Calculations on tetragonal Mg5O6Zn [#115] with GGA-PBE yield a density of 2.624 g/cm³, a mean distance to the nearest neighbour of 1.988 Å, a lattice constant a of 5.640 Å, a lattice constant c of 5.626 Å, a mean distance from Mg to its 4 nearest neighbours of 1.989 Å and a mean distance from Zn to its 4 nearest neighbours of 2.011 Å.